α-cristobalite SiO2(101) surface with 4.9 single silanol groups per nm², C atom (bonded to 3 H and C; one of 3 alike) of intact adsorbed Y(MeCp)3, adsorbed at a surface density of 0.61 × 10¹⁴ per cm² / r2SCAN ΔSCF on r2SCAN+rVV10 geometries (remark: not checked against measurements) / core-level C 1s binding-energy shift (relative to C bonded to 3 H and C in gaseous Y(MeCp)3) -0.45 eV / initial-state part of the C 1s shift (relative to C bonded to 3 H and C in gaseous Y(MeCp)3) 0.06 eV / final-state (screening) part of the C 1s shift (relative to C bonded to 3 H and C in gaseous Y(MeCp)3) -0.51 eV